{"compound": "La3GaO", "space_group": "C2/m", "system": "(110) surface, 12.4 Å film", "method": "HISS", "calculated band-gap energy [eV]": 0.00}